Simulation summary

## Sn2GeSiO8 in Cmm2, neutral O vacancy (V_O) (site 4 of 4), 24-atom simulation cell, with respect to the elemental phases
WC results
remark: doubtful: it includes the strain energy of another functional's geometry
formation energy E_f: 3.48 eV

## SrAl4 in I4/mmm, neutral Sr vacancy (V_Sr), 25-atom simulation cell, Sr-rich chemical potentials
WC results
remark: doubtful: it includes the strain energy of another functional's geometry
formation energy E_f: 3.07 eV

## α-BiB3O6 in C2, neutral O vacancy (site 2 of 3), 30-atom cell, from the pure elements
r²SCAN results
remark: doubtful: it includes the strain energy of another functional's geometry
formation energy E_f: 4.97 eV

## BiSbTe3 in R3m, neutral Sb on the Bi site (Sb_Bi), 35-atom simulation cell, with respect to the elemental phases
DFT-LDA results
remark: doubtful: it includes the strain energy of another functional's geometry
formation energy E_f: 0.21 eV

## magnesium antimonide (Mg3Sb2) in P-3m1, neutral Sb vacancy (V_Sb), 30-atom simulation cell, Sb-rich chemical potentials
GGA-PBEsol results
remark: doubtful: it includes the strain energy of another functional's geometry
formation energy E_f: 2.57 eV

## Ge3Si3N8 in P-6, neutral Si-on-Ge antisite, 28-atom cell, from the pure elements
GGA-PBEsol results
formation energy E_f: -2.38 eV

## Rb3TaO8 in I-42m, neutral O vacancy (V_O) (site 1 of 2), 24-atom simulation cell, with respect to the elemental phases
r²SCAN results
formation energy E_f: -0.01 eV

## Ni20B6Sn3 in Fm-3m, neutral Ni vacancy (3-fold site), 29-atom cell, from the pure elements
PET-OMat-S (machine-learned potential) results
formation energy E_f: 1.56 eV

## WMoS2Te2 in P3m1, neutral W on the Mo site (W_Mo) (next to 6 S), 36-atom simulation cell, with respect to the elemental phases
GGA-PBEsol results
remark: doubtful: it includes the strain energy of another functional's geometry
formation energy E_f: 0.13 eV

## SnSi3CGe3 in Pmm2, neutral Sn on the Si site (Sn_Si) (next to 2 C), 32-atom simulation cell, with respect to the elemental phases
GGA-PBEsol results
formation energy E_f: 0.18 eV

## Hf2ZrCN2 in Imm2, neutral C vacancy (V_C), 30-atom simulation cell, with respect to the elemental phases
GGA-PBE results
formation energy E_f: 1.91 eV

## K2PtCl6-type Rb2WCl6, neutral interstitial Rb (Rb_i), 36-atom simulation cell, with respect to the elemental phases
r²SCAN results
formation energy E_f: -0.01 eV

## Mg4SnSiO8 in F-43m, neutral Si on the Mg site (Si_Mg), 28-atom simulation cell, with respect to the elemental phases
PET-OMat-S (machine-learned potential) results
formation energy E_f: 3.74 eV

## Zr3GeO8 in I-42m, neutral Zr vacancy (V_Zr) (4-fold site), 24-atom simulation cell, with respect to the elemental phases
GGA-PBEsol results
formation energy E_f: 16.81 eV

## MoTaTe4 in P-6m2, neutral Te vacancy (V_Te) (next to 3 Mo), 24-atom simulation cell, with respect to the elemental phases
rev-vdW-DF2 results
formation energy E_f: 3.11 eV

## Si6Ge5Sn in P3m1, neutral interstitial Ge (Ge_i), 36-atom simulation cell, with respect to the elemental phases
MACE-MPA-0 (machine-learned potential) results
formation energy E_f: 2.03 eV